According to DFT (LDA), aluminum orthoniobate(110) (I41md, tetragonal) (9.1 Å slab) has an EA of 5.52 eV.
According to optB88-vdW, lithium hexafluorophosphate(001) (Fm-3m, cubic) (14.6 Å slab) has an EA of 2.45 eV.
According to DFT-HSE06, the (11-20) surface of MnPbTeO6 (P312) (10.2 Å film) (remark: not the ground state) has an EA of 4.92 eV.
At the r2SCAN+rVV10 level, orthorhombic-II hafnium(IV) oxide(010) (4.9 Å slab) shows an EA of 2.70 eV. Measurements on HfO2 (phase not stated) find an electron affinity of 2.7 eV.
At the DFT-r2SCAN level, a (110) surface slab of MnTlCs2Cl6 (ca. 8 Å thick, in the ordered crystal's own setting, outermost Cl sites occupied by F) shows an EA of 4.37 eV.
According to PBEsol+U, VNbO5(100) (P4/nmm, tetragonal) (6.8 Å slab) has an EA of 4.91 eV.
At the DFT-PBEsol level, aluminum(III) oxide(10-10) (P63/mmc, hexagonal) (7.8 Å slab) shows an EA of 3.53 eV. Measurements on Al2O3 (phase not stated) find an electron affinity of 1.35 eV.
At the DFT-PBEsol level, MgCaGe(001) (Pnma, orthorhombic) (12.4 Å slab) shows an EA of 2.60 eV.
At the DFT-HSE06 level, SiN2(110) (Pa-3, cubic) (7.9 Å slab) shows an EA of 4.46 eV.
At the DFT-HSE06 level, a 2D sheet of NiMnS4 (C2/m, monoclinic) (2L) (remark: doubtful) shows an EA of 5.49 eV.
According to DFT-r2SCAN, Ag2TeS2Se(010) (Cmc21, orthorhombic) (8.4 Å slab) has an EA of 4.12 eV.
According to DFT-r2SCAN, YBaNO(100) (Pca21, orthorhombic) (3.6 Å slab) has an EA of 1.32 eV.
At the v2-sregTM level, NbVO4(001) (P2/c, monoclinic) (7.5 Å slab) shows an EA of 4.49 eV.
According to optB88-vdW, a 2D sheet of ordered W0.5Mo0.5S2 (Cmm2, orthorhombic) (2L) has an EA of 4.32 eV.
At the DFT-HSE06 level, AlRuLa2O6(11-20) (R-3, rhombohedral) (11.1 Å slab) shows an EA of 3.42 eV.
According to rVV10, a 2D sheet of HfIn2Se3 (P21/m, monoclinic) (2L) has an EA of 3.79 eV.